## a-SiO<sub>2</sub> terminated by OH at an areal density of 4.1 nm⁻², band of the bend of OH bonded to Si (mixed with the motion of the slab's own bonds; Si-O stretch of OH bonded to Si; one mode per cell) at the reacting site after the step O-H* + SiH2I2 → O-SiH2I* + HI, lateral cell size 1.5 nm²
rev-vdW-DF2 results
remark: such values missed their lab check in r2SCAN+rVV10; one small patch, and a learned potential made the glass; the product may have lower forms
harmonic wavenumber: 940 1/cm

## clean Si(111)-2×2 with adatoms, band of the bend of SiH bonded to four Si (2 modes per cell) at the reacting site after the step SiH3CH3(g) → SiH2CH3* + H* (at an adatom and the nearest rest atom (bare Si and bare Si)), lateral cell size 1.5 nm²
rev-vdW-DF2 results
remark: the product may have lower forms
intensity-weighted mean harmonic frequency: 544 1/cm